First-principles data

Q: What does PET-OMAD-S (machine-learned potential) give for a neutral Pt vacancy (4-fold site) in Sr2IrPt3Al4 in P-4m2 (30-atom cell, from the pure elements)?
A: The formation energy is 2.57 eV.